We ran r2SCAN+rVV10 on C8H7BrO (Cc) and found that its C–H nearest-neighbor distance is 1.08 Å, its C–O nearest-neighbor distance is 1.23 Å, its dNN(C–C) is 1.39 Å and its C–Br nearest-neighbor distance is 1.89 Å.
When Cu4Ni3Zn (C2/m) is calculated with r²SCAN, the dNN(Cu–Cu) is 2.47 Å, the dNN(Ni–Ni) is 2.47 Å and the Ni–Zn nearest-neighbor distance is 2.49 Å.
When Ga2IrY2 (C2/m) is calculated with r²SCAN, the Ir–Ga nearest-neighbor distance is 2.48 Å, the dNN(Ga–Ga) is 2.60 Å and the Y–Ga nearest-neighbor distance is 2.99 Å.
When Li4MnO6Ti (C2) is calculated with r2SCAN+U, the Mn–O nearest-neighbor distance is 1.90 Å, the Ti–O nearest-neighbor distance is 1.95 Å and the Li–O nearest-neighbor distance is 2.01 Å.